DD-RSH-CAM run on InAlN2 (R3m), +1.6% biaxial strain in the (10-10) plane finished: calculated minimum direct energy gap = 1.819 eV; vs measured: Al0.5In0.5N (alloy, wurtzite, P63mc): optical gap = 2.56 eV (film, sputtered on sapphire, degenerate n-type 10^20-10^21 cm-3, Burstein-Moss shifted)
DFT-HSE06 run on Ir₂TiAl₄ (R3̄m) finished: calculated band gap = 0.00 eV
r²SCAN+D3(BJ) run on ZrCl4 (I-42m) finished: lowest optical phonon frequency at Γ (imaginary shown as negative) = 64.73 cm-1
DFT-PBEsol run on Cu₂GeTe₃ (Imm2), +1% isotropic strain within the (010) plane finished: lowest optical phonon frequency at Γ (imaginary shown as negative) = 47.45 cm-1
DFT-PBEsol run on NbMo₂CrO₆ (R3) (remark: doubtful) finished: magnetic moment = 0.06 Bohr magnetons per atom
DFT-HSE06 run on SnSiO₄ (Cmmm), +2% axial strain along [001] at fixed cross-section finished: calculated band gap = 3.83 eV
DFT-PBEsol run on MgC₂ (P4₂/mnm), -0.5% isotropic strain within the (001) plane finished: lowest optical phonon frequency at Γ (imaginary shown as negative) = -106.3 cm-1, mean electronic dielectric constant ε∞ = 4.278, directionally averaged long-wavelength refractive index = 2.068, birefringence Δn (ne − no) = -0.175
PET-OMat-S (machine-learned potential) run on TaNi5 (Cmmm) finished: formation enthalpy = -0.24 eV atom⁻¹
DFT-r2SCAN run on VNi2Sn (Fm-3m), on the lattice of NbNi2Sn finished: magnetic moment = 0.57 Bohr magnetons per atom
DFT-r2SCAN run on VNi₂Si₂ (I4/mmm) (remark: doubtful) finished: lowest optical phonon frequency at Γ (imaginary shown as negative) = 162.8 cm-1
r²SCAN+rVV10 run on Zr₃S₂SeTe₃ (R3) finished: calculated band gap = 0.00 eV
DFT-PBEsol run on AgCu₂PS₄ (I4̄2m) finished: lowest optical phonon frequency at Γ (imaginary shown as negative) = 34.43 cm-1, mean phonon thermal conductivity κph at a temperature of 300 K = 1.420 W m⁻¹ K⁻¹, lattice contribution to the thermal conductivity normal to the c axis at 300 K = 1.508 W m⁻¹ K⁻¹, c-axis lattice thermal conductivity at 300 K = 1.245 W m⁻¹ K⁻¹, mean κ_lat of the monoisotopic crystal at T = 300 K = 1.424 W m⁻¹ K⁻¹
evGW0@r²SCAN run on BaGaH₅ (P2₁) finished: calculated band gap = 5.34 eV
rVV10 run on beta-white P finished: calculated band gap = 2.70 eV; vs measured: band gap = 1.9 eV (fibrous red phosphorus)
vdW-DF3-opt2 run on RbAgSeTe2 (C2/c) finished: DOS within ~0.4 eV of EF = 0.267 states/eV per atom
DFT-PBEsol run on BeAg2SnTe4 (I-4) finished: θD from the mean sound velocity = 188.0 K